Simulation summary

Si3Ge (space group P-4m2) in which Sb replaces 1.04% of the Si atoms (3.8×10²⁰ cm⁻³), ordered (non-random) alloy, ordered array of neutral dopants, site adjacent to 2 Si and 2 Ge atoms, undoped-host r2SCAN cell, site point group C2v, SOC off
functional: TASK on r2SCAN geometries
remark: the same calculation in HSE06 missed its lab check; another form is close in energy, and other methods may prefer it; the sampled k-points may miss some valleys
optical effective mass of the undoped host with the same number of electrons added in a jellium background: 0.431 m_0
Drude plasma frequency of the pristine host with the same electron concentration and a uniform compensating background: 1.10 eV